Computed values

When MgTi₃O₄ in Pnma is calculated with r²SCAN+U, the enthalpy of formation is -2.68 eV atom⁻¹.
We ran r2SCAN on Co₁₃Pt₃ in Imm2 and found that its enthalpy of formation is -0.06 eV atom⁻¹.
When SnMo2O7 in Cmmm is calculated with r²SCAN+rVV10, the enthalpy of formation is -1.86 eV atom⁻¹.
When MgW₂CoP₄ in R3̄m is calculated with r²SCAN+rVV10, the enthalpy of formation is -0.51 eV atom⁻¹.